Computed values

| Compound | Case | Theory | Remark | Transition-state energy relative to the gas-phase reactant [eV] |
|---|---|---|---|---|
| surface reaction MoO2I2_ads → MoO2I_ads + I_ads on single-crystal Mo(111) | - | RPBE//rev-vdW-DF2 | it probably has a faster way to split | -4.77 |
| elementary step *(CH3)3CNH2 → *CH3C(CH2)(CH3)NH2 + *H on Ru(0001) in the presence of 1.9 adsorbed MeCp per nm² | surface cell area 1.59 nm² | RPBE//rev-vdW-DF2 | any barrier to entering the layer is left out | 1.19 |